1. W2TiVO8 (Cmmm): DFT-r2SCAN (remark: not the ground state) average volume per atom 10.7 Å3/atom
2. Na3TeF (No. 221), +1.5% isotropic strain within the (001) plane: DFT (LDA) hole effective mass (harmonic mean over directions) 0.724 m₀, elastic strain energy 2.180 meV atom⁻¹, mean biaxial stress (tension positive) 1.172 GPa
3. CdPb2Sn3Te5Se (No. 8): DFT-r2SCAN E_form -0.38 eV/atom
4. Ge3Sn2SeTe4 (Imm2): PET-MAD-S 1.6 (machine-learned potential) (remark: without LO-TO splitting) highest Γ-point phonon frequency 168 cm-1
5. Ba2TiBiSe6 (R-3), on the lattice of Sr2TiBiSe6: r2SCAN-L (remark: doubtful: the average over energy may be far from the value at the Fermi level itself, and can even change the other way) electronic DOS in a window of about ±0.2 eV centered on the Fermi energy 0.623 states/eV per atom
6. POI3 (Pmn21), +1.5% uniaxial strain along [001], other dimensions held: HSE06+D3 (remark: doubtful: the differences between the cells may be largely numerical noise or rounding) theoretical minimum direct band gap 3.265 eV
7. Bi2RuAlO6 (No. 148): WC electronic DOS in a window of about ±0.2 eV centered on the Fermi energy 0.458 states/eV per atom, spin polarization ratio near the Fermi energy -85.95 %, maximum atom-resolved spin moment 0.693 Bohr magnetons
8. Ba2TiO4 (No. 139): DFT-r2SCAN hole effective mass (harmonic mean over directions) 1.311 m₀